DFT results

the reactant-complex minimum on the gas-phase potential energy surface for the oxidative addition PtCl2(CO) + HF → PtHCl2F(CO) (calculated as a singlet) was studied in ωB97X-D3(BJ), where its molar entropy at 298 K and 1 bar referenced to the isolated reactants equals -137.4 J/(mol K), its Cl···H separation in the additional bonding contact between the reactants equals 2.08 Å, its Cl-H MBO (additional reactant–reactant bond) equals 0.15 and its sum of Hirshfeld charges on the atoms of the first reactant equals -0.09 e.

the HCOOH* → HCO* + OH* step on acac-precovered Ir(111) (3.1 acac nm⁻²) (1.61 nm² cell, acac: acetylacetonate) was studied in RPBE//rev-vdW-DF2 (remark: the layer has a lower arrangement that the search missed; counts from the reactant's rearranged layer; the top may be too high, as its layer is in a higher form than the reactant's; the search may have missed a lower arrangement of the layer; any barrier to entering the layer is left out), where its transition-state level on the energy profile, with the gas-phase reactant as zero equals 1.99 eV.

the reactant complex of the gas-phase protolysis Ti(N(CH3)2)2Cl2 + N2H4 → Ti(N(CH3)2)(NH2NH)Cl2 + HN(CH3)2 (calculated as a singlet) was studied in ωB97X-D3(BJ), where its length of the Ti–N bond that is cleaved in the reaction equals 1.84 Å, its Ti-N Mayer bond order (bond broken by the reaction) equals 1.19, its length of the H–N bond that is cleaved in the reaction equals 1.01 Å, its H-N Mayer bond order (bond broken by the reaction) equals 0.95, its Ti–N separation for the bond created by the reaction equals 2.36 Å and its Mayer bond order of the Ti–N bond formed in the reaction equals 0.34.

Within r²SCAN+rVV10, the reaction O-H* + GaCl3 → O-GaCl2* + HCl (first ligand exchange) on α-cristobalite SiO2(101) with a single-silanol surface concentration of 4.9 × 10¹⁴ cm⁻² (1.63 nm² surface cell) (remark: charges from the smooth valence density) is found to have a Bader charge on the reacting H atom in the transition state of 0.53 e, a Bader charge on the reacting Ga atom in the transition state of 1.77 e and a Bader charge on the reacting Cl atom in the transition state of -0.57 e.

Within r²SCAN with half a core hole, an O atom (neighbours In at 2.06 Å (which has 5 O), In at 2.14 Å (5 O), In at 2.36 Å (6 O), In at 2.42 Å (6 O); 3.62 Å from the defect) at an O vacancy (charge +2; the missing O was bonded to 4 In; nearest metals In at 2.1 Å, In at 2.2 Å, In at 2.4 Å, In at 2.6 Å and In at 3.5 Å) in indium gallium oxide (amorphous, 3 In per 1 Ga) (remark: such values missed their lab check; a learned potential made the glass; the structure isn't a minimum in HSE06) is found to have a shift in the O K-edge absorption threshold with respect to the same atom without the defect of -0.05 eV and a shift of the intensity-weighted mean energy of the O K-edge absorption vs. the same atom with the defect absent of -0.31 eV.

Within HSE06 on r²SCAN+rVV10 geometries, HfO2:(Ba,W) in the polar Pca2₁ phase, on 6.25% and 6.25% of cation sites respectively (stress-free, single Hf28Ba2W2O64 special quasirandom structure, collective polarization reversal through the nonpolar tetragonal intermediate) is found to have a calculated VBM–CBM gap (at the transition state) of 4.2 eV.

The reaction Te(C2H5)2(g) → TeC2H5* + C2H5* (dissociative adsorption) at the two atoms of one dimer (bare As and bare As) on bare c(4×4)β-reconstructed GaAs(001) surface (central dimer of the block, 1.28 nm² surface cell) was studied in r²SCAN+rVV10, where its zero-point vibrational energy (ZPVE) correction to the barrier height, measured from the adsorbed state equals -0.16 eV, its zero-point energy correction to the transition-state energy relative to the separated reactants equals -0.15 eV, its zero-point energy correction to the adsorption energy before reaction equals 0.01 eV and its change in the product's energy relative to the separated reactants on including ZPE equals 0.00 eV.

Within LAK on r²SCAN geometries, an O atom (bonded to 3 In and 1 Zn at 2.10 to 2.30 Å) in indium zinc oxide (amorphous, 2 In per 1 Zn) (non-defective cell, melt-quench realization 7) (remark: such values missed their lab check; a learned potential made the glass) is found to have a ¹⁷O NMR quadrupolar coupling parameter C_Q of 1.35 MHz.